Calculated properties

HSE06 on r²SCAN geometries predicts that a Zn atom (bonded to 4 O at 1.91 to 2.01 Å) (the lower in coupling of 2 such) in a-InGaZnO4 model prepared by cooling at 3 K/ps (defect-free, quenched sample 8) (remark: such values missed their lab check; a learned potential made the glass) has a quadrupole coupling C_Q of ⁶⁷Zn of -18.9 MHz.